Calculated properties

When a Zn atom (bonded to 4 O; 3.66 Å from the defect) (the higher in coupling of 2 such) at interstitial H (charge -1; as H on metal; nearest metals Ga at 1.6 Å, Ga at 2.1 Å, Zn at 3.3 Å, In at 3.3 Å and Ga at 3.3 Å) in non-crystalline InGaZnO$_4$ is calculated with r2SCAN (remark: such values missed their lab check; a learned potential made the glass; usually not the lowest form at this charge), the ⁶⁷Zn C_Q is 25.8 MHz and the η$_Q$ is 0.29.

When gaseous WBr5 (name: tungsten pentabromide) is calculated with ωB97X-D3(BJ), the shortest distance from the central tungsten atom to a ligand bromine atom is 2.353 angstrom, the longest W–Br distance from the central atom to a ligand is 2.437 angstrom, the Br-W-Br bond angle (min.) is 88 degrees and the largest ∠Br–W–Br is 173 degrees.

We ran r²SCAN+rVV10 on the reaction Al-O + CH3OH → Al-OCH3 + H-O of one molecule with one Al-O bond in glassy Al$_2$O$_3$ (one 1.72 Å bond screened for low product energy, nearest neighbours 4 O for the attacked Al and 3 Al for the leaving O, whose remaining bonds lie 127° and 148° from this one) (remark: this method missed its lab check on reaction energies; a learned potential made the glass; other bonds change too; the search is unsure in glasses with a metal; the molecule falls apart with no barrier; the attacked bond doesn't fully break) and found that its Gibbs free energy of reaction at 25 °C with each gas at 1 bar is 0.62 eV, its Gibbs free energy of reaction at 400 °C with each gas at 1 bar is 1.38 eV and its Gibbs free energy of reaction at 900 °C with each gas at 1 bar is 2.36 eV.

When the gas-phase DEA reaction InClBr$_2$ + e⁻ → InClBr⁻ + Br is calculated with B2GP-PLYP-D3(BJ)//ωB97X-D3(BJ) (remark: not checked against measurements), the reaction threshold energy from thermochemistry at 0 K is -0.20 eV.

We ran r²SCAN-D4//PBE0-D3(BJ) on the gas-phase reaction PtO2 → PtO + O (remark: not checked against measurements) and found that its enthalpy of reaction at 298 K is 482.0 kJ/mol.

When an In atom (bonded to 6 O at 2.05 to 2.25 Å) in non-crystalline In$_2$O$_3$ (undefected host, quenched structure no. 4) is calculated with r2SCAN (remark: such values missed their lab check, which had only other elements; a learned potential made the glass; the sign means little, as η is near 1), the quadrupole coupling constant C_Q of ¹¹⁵In is 167 MHz and the η$_Q$ is 0.96.

When cyclo[C(CC)CHCHC(CH$_2$)CHCH]_ad + O_ad → cyclo[C(CC)CHCHC(CH)CHCH]_ad + OH_ad on the (0001) surface of Ru is calculated with harmonic transition-state theory on RPBE//rev-vdW-DF2, the base-10 logarithm of the per-site forward rate constant in s⁻¹ at 200 °C and unit coverages is -3.0, the base-10 logarithm of the per-site forward rate constant in s⁻¹ at 300 °C and unit coverages is -0.2, the base-10 logarithm of the per-site forward rate constant in s⁻¹ at 400 °C and unit coverages is 1.7 and the log10 of the reverse rate coefficient in s⁻¹ per surface site at 300 °C, for unit coverages of the reacting species is 5.8.

When the band of the antisymmetric Ge-H stretch of GeH3 bonded to Ge (2 modes per cell) at the reacting site before the step GeH3* → GeH* + H2(g) (at two bonded surface atoms (Ge-GeH3 and Ge-H)) on otherwise H-covered Ge(110) (1.4 nm² cell) is calculated with r²SCAN+rVV10, the d$_{avg}$ of the bonds involved in the stretching mode is 1.529 angstrom and the Cartesian force constant of the bonded pair projected onto the bond axis is 15.8 eV/Å².

We ran r2SCAN on an adsorbed gold atom on the Al/Au-terminated (10$\bar{1}$) facet of AuAl in the P21/m structure (ideal bulk cut, most stable termination, unit cell with β = 92°) (remark: not checked against measurements; may depend on the cell's size; this ideal face wouldn't be stable in equilibrium) and found that its E$_{form}$^eff (T = 300 °C, vs. bulk crystal at exact stoichiometry) is 0.11 eV.

When the formation of the AsH$_3$⁺/TaF$_5$⁻ ion pair in electron collisions with free TaF$_5$(AsH$_3$) molecules is calculated with ωB97M-V//ωB97X-D3(BJ) (remark: not checked against measurements), the reaction threshold energy from thermochemistry at 0 K is 8.96 eV.

When gaseous MnF (name: manganese monofluoride) is calculated with ωB97M-V without VV10//ωB97X-D3(BJ) (remark: not checked against measurements), the mean static electronic polarizability volume α′ is 6.97 Å³.

When the gas-phase ion-pair formation e⁻ + PH2(SH) → PH(SH)⁺ + H⁻ + e⁻ is calculated with r²SCAN-D4//ωB97X-D3(BJ) (remark: not checked against measurements), the reaction threshold energy from thermochemistry at 0 K is 10.64 eV.

We ran a collision-limit estimate on PBE0-D3(BJ) with Lindemann falloff on the gas-phase reaction N2H4 → 2 NH2 (remark: not checked against measurements) and found that its log10 of the upper limit to the rate constant in s⁻¹ at 300 °C in 100 Pa of N$_2$ is -11.1.

When gaseous GeCl4(NMe3) (name: tetrachloro(trimethylamine)germanium) is calculated with ωB97M-V//ωB97X-D3(BJ) (remark: not checked against measurements), the ionization energy without geometry relaxation is 10.44 eV, the adiabatic ionization potential (cation consists of loosely bound fragments) is 7.65 eV, the electron affinity (vertical) is 0.70 eV, the adiabatic EA with the anion optimized to a complex of weakly interacting fragments is 2.02 eV and the VDE (anion optimizes to a loose complex of fragments) is 3.25 eV.

When an F atom (bonded to 2 Al of the surface) of reacted SF6 (split into F3S (on Ru), 2 × F (on Al and Ru) and F (on Al)) on clean RuAl(110) (adsorbate coverage of 1.00 per nm²) is calculated with r²SCAN ΔSCF on r²SCAN+rVV10 geometries (remark: not checked against measurements; other products may be lower), the F 1s BE shift (after adding the work function of the surface without adsorbates, reference: F attached to S in SF$_6$ vapor) is -5.36 eV, the F 1s XPS shift due to initial-state effects, relative to S-bound F in SF$_6$ vapor, after adding the work function of the surface without adsorbate is -1.50 eV and the F 1s BE shift due to final-state effects, referenced to F bound to S in SF$_6$ vapor (WF of the adsorbate-free surface added to the BE) is -3.86 eV.

When the recoil ejection of Si(CH3)2 from the surface of amorphous SiO2 with 4.1 Si-CH3 per nm² (15.83 eV center-of-mass recoil of Si(CH$_3$)$_2$ along the outward normal, with its Si atom 2.64 Å below the highest atom and 2 Si-O bonds to the substrate, cell area 1.45 nm², T = 0 K, one trajectory) is calculated with r²SCAN molecular dynamics (remark: a learned potential made the glass), the peak force opposing Si(CH$_3$)$_2$ ejection is 5.97 eV/Å, the distance risen by the Si(CH$_3$)$_2$ when the restoring force peaks is 0.990 angstrom, the emission angle θ with respect to the surface normal as the SiO(CH$_3$)$_2$ comes clear is 58 degrees, the E$_∥$ of SiO(CH$_3$)$_2$ as it clears the surface is 1.56 eV, the kinetic part of the SiO(CH$_3$)$_2$ rovibrational energy at escape is 0.83 eV and the substrate kinetic energy as SiO(CH$_3$)$_2$ escapes from the surface is 2.48 eV.